{"compound": "ClSSrTl", "space_group": "R3m", "method": "r2SCAN+rVV10", "calculated largest Eg near the Fermi energy [eV]": 3.078, "calculated HOMO-LUMO energy gap ΔEHL [eV]": 3.078}